Calculated properties

1. ordered TiSi0.5Ge1.5 (C2, #5), -0.5% uniaxial strain along [001]: PBE DOS within ~0.2 eV of E_F 0.366 states/eV per atom, elastic strain energy 0.377 meV per atom, uniaxial stress σ (positive in tension) -1.257 GPa
2. MnNbSi2 (manganese niobium silicide) (P21, #4): r2SCAN DOS within ~0.2 eV of E_F 0.433 states/eV per atom, near-E_F spin polarization 11.41 %, maximum atom-resolved spin moment 2.449 Bohr magnetons
3. Hf-Ni-Al compound HfNiAl (P-62m, #189): WC DOS within ~0.2 eV of E_F 0.425 states/eV per atom
4. La2FeAlO6 (lanthanum iron aluminum oxide) (P4/mmm, #123): LDA DOS within ~0.2 eV of E_F 0.262 states/eV per atom, near-E_F spin polarization -56.73 %